Formula, Space group, System, Theory, Remark, Result
cubic CrSi, P2₁3, "neutral Cr monovacancy (V(Cr)), Si-rich limit, 32-atom supercell", DFT (PBEsol), -, E_form 1.00 eV
trigonal Pb₃Si₂C₃, P3m1, -, WC, doubtful: it includes the strain energy of another functional's geometry, enthalpy of formation 0.52 eV atom⁻¹
CuSn3O4, P4mm, "Al substituting for Sn (site 3 of 3), 16.7% Al", r2SCAN+rVV10, -, density of states within about 0.4 eV of the Fermi energy 0.093 states/eV per atom
cubic Te₃Se₅, Pm-3m, -, LAK, -, density of states within about 0.4 eV of the Fermi energy 0.557 states/eV per atom
(100)-oriented t-HfO₂ surface, -, 3.6 Å thick layer, LAK, doubtful: it includes the strain energy of another functional's geometry, surface formation energy 1.15 J/m^2
(11-20)-oriented monoclinic In₃Ga₂As₅ surface, Cm, 8.4 Å thick layer, WC, -, E_vac − E_CBM 3.86 eV
tetragonal BaPtSi₃, I4mm, -, LAK, -, density of states within about 0.4 eV of the Fermi energy 0.297 states/eV per atom
(11-20)-oriented rhombohedral SnSiGe₂ surface, R3m, H-capped slab of thickness 6.3 Å, DFT (PBE), -, E_vac − E_CBM 3.54 eV